Computed values

## Ru substituting for Ti at the coincidence interface of C54 TiSi2(001) with bcc Ta(110), one solute atom per 1.18 nm², matched at 6:15 surface cells, rotated by 10.7°, Ta strained by 1.6% and 0.2%, with a the shortest axis and c the longest
DFT (r2SCAN) results
remark: not checked against measurements; an idealized interface, with no sites tried inside the Ta; the conductor would break within itself first
surface segregation energy of a substitutional solute from bulk TiSi2 onto the TiSi2 fracture surface (< 0 when bound): -1.01 eV